Hf3ZrC2S2 (P3m1)
functional: hybrid DFT (HSE06)
remark: doubtful: it includes the strain energy of another functional's geometry
formation energy per atom: -1.49 eV per atom

Li3N (Pm-3m)
functional: HISS
remark: without LO-TO splitting
highest-frequency Γ mode without LO–TO splitting: 697 1/cm

Lu2Al2GaN5 (R-3m)
functional: hybrid DFT (HSE06)
formation energy per atom: -1.12 eV per atom

Co3NiRu4 (Im-3m)
functional: DFT (PBEsol)
near-Fermi-level density of states (DOS, window half-width ≈ 0.2 eV): 1.677 states/eV per atom
spin polarization near EF: -51.65 %
maximum spin magnetic moment on a single atom: 1.312 Bohr magnetons